First-principles data

C in #227, substitutional magnesium impurity paired with a hydrogen interstitial defect, most stable configuration of each charge state; DFT-HSE06; ΔE^f (q = -1, E_F = E_v, hydrostatic, ΔV/V_0 = -1.5%) 570 meV; ΔE^f (q = -1, E_F = E_v, hydrostatic, ΔV/V_0 = +1.5%) -563 meV; formation energy shift for q = -1 at E_F = E_V under -2% in-plane biaxial strain on (001), energetically preferred orientation 1108 meV; formation energy shift for q = -1 at E_F = E_V under +2% in-plane biaxial strain on (001), energetically preferred orientation -1615 meV; change in defect formation energy at -1% strain under uniaxial stress along [110] for charge state -1, most favorable orientation, Fermi level at the VBM 155 meV; change in defect formation energy at +1% strain under uniaxial stress along [110] for charge state -1, most favorable orientation, Fermi level at the VBM -480 meV
InP, phosphorus on the indium site paired with a sulfur atom occupying a phosphorus lattice site, most stable configuration of each charge state; DFT-HSE06; ΔE^f (q = +1, E_F = E_v, hydrostatic, ΔV/V_0 = -1.5%) -41 meV; ΔE^f (q = +1, E_F = E_v, hydrostatic, ΔV/V_0 = +1.5%) 36 meV; formation energy shift for q = +1 at E_F = E_V under -2% in-plane biaxial strain on (001), energetically preferred orientation 1 meV; formation energy shift for q = +1 at E_F = E_V under +2% in-plane biaxial strain on (001), energetically preferred orientation 154 meV; change in defect formation energy at -1% strain under uniaxial stress along [110] for charge state +1, most favorable orientation, Fermi level at the VBM -21 meV; change in defect formation energy at +1% strain under uniaxial stress along [110] for charge state +1, most favorable orientation, Fermi level at the VBM -19 meV
4H-SiC, sulfur atom occupying a carbon lattice site paired with a fluorine interstitial defect, most stable configuration of each charge state; DFT-HSE06 (remark: not checked against measurements); formation energy change ΔE_form of the defect in charge state 0 for a -1.5% hydrostatic change in cell volume 386 meV; formation energy change ΔE_form of the defect in charge state 0 for a +1.5% hydrostatic change in cell volume -375 meV; formation energy at -2% (001) biaxial strain relative to the unstrained crystal, q = 0 894 meV; formation energy at +2% (001) biaxial strain relative to the unstrained crystal, q = 0 -925 meV; formation enthalpy change of the defect in charge state 0 with uniaxial loading along [100] to -1% strain, preferred orientation 172 meV; formation enthalpy change of the defect in charge state 0 with uniaxial loading along [100] to +1% strain, preferred orientation -187 meV
AlN, beryllium atom occupying an aluminum lattice site paired with a lithium atom occupying an aluminum lattice site, most stable configuration of each charge state; DFT-HSE06 (remark: the spin is unsure; not checked against measurements); formation energy change ΔE_form of the defect in charge state 0 for a -1.5% hydrostatic change in cell volume -2 meV; formation energy change ΔE_form of the defect in charge state 0 for a +1.5% hydrostatic change in cell volume -12 meV; formation energy at -2% (001) biaxial strain relative to the unstrained crystal, q = 0 -48 meV; formation energy at +2% (001) biaxial strain relative to the unstrained crystal, q = 0 -89 meV; formation enthalpy change of the defect in charge state 0 with uniaxial loading along [100] to -1% strain, preferred orientation -11 meV; formation enthalpy change of the defect in charge state 0 with uniaxial loading along [100] to +1% strain, preferred orientation -19 meV